DFT results

Compound & System & Theory & Remark & Thermodynamic threshold energy at 0 K [eV] \\
\hline
gas-phase ion-pair formation e⁻ + MeOH → CH3⁺ + OH⁻ + e⁻ & parent molecule: methanol & CCSD(T)//ωB97X-D3(BJ) & not checked against measurements & 11.89 \\
dissociative (e,2e) reaction of gas-phase AlHFCl leading to neutral AlHF and the Cl⁺ ion & - & PBE0-D3(BJ)//ωB97X-D3(BJ) & not checked against measurements & 17.93 \\
the gas-phase ion-pair formation e⁻ + SiCl(NMe2) → SiCl⁺ + NMe2⁻ + e⁻ & - & PBE0-D3(BJ)//ωB97X-D3(BJ) & not checked against measurements & 10.95 \\
gas-phase dissociative electron attachment e⁻ + ZnH(OEt) → ZnH⁻ + OEt & - & r2SCAN-D4//ωB97X-D3(BJ) & not checked against measurements; a structure keeps a stray imaginary mode & 2.77 \\